| crystal | space group | case | theory | result |
|---|---|---|---|---|
| monoclinic NiMo$_2$O$_7$ | P2/c | - | r²SCAN+U+rVV10 | calculated E$_g$^dir 2.57 eV; bandgap calculated with spin–orbit coupling (SOC) 2.49 eV |
| ZnHfTa2O8 | C2/c | - | HSE06 | calculated E$_g$^dir 5.88 eV; ρ 8.75 g/cm3; energy above the convex hull of competing phases -5 meV atom⁻¹ |
| CuPS3 | P42/mnm | - | r²SCAN+rVV10 | ρ 2.46 g/cm3; energy above the convex hull of competing phases 173 meV atom⁻¹; E$_{coh}$ 3.51 eV/atom |
| tetragonal TiTcO$_4$ | P-42$_1$m | - | r2SCAN | magnetization M 0.00 μB per atom |
| Mg4GeS2 | Fd-3m | (311) surface | r2SCAN | E$_{surf}$ 0.44 J m-2 |
| Pt2InGa | Pmmn | (001) surface | RPA, on RPBE's structures | E$_{ads}$^RPA(OH) 0.07 eV |
| CaBeI4 | P21/c | - | r²SCAN+rVV10 | modulus of elasticity in shear 8 GPa; elastic modulus (E) 20 GPa |
| cubic Ti$_3$Ni$_{12}$Al | Im-3m | - | r2SCAN | mean formation energy of a set of vacancies 1.96 eV |